Simulation summary

Cu2InAlS4 [I-4] by a model fitted to full electron-phonon transport (PBEsol, on bands fitted to HSE06's) => peak thermoelectric power factor for electron doping 7.7 μW/(cm K²)
MgNi2Ge2 [I4/mmm] by r²SCAN => E_f -0.23 eV/atom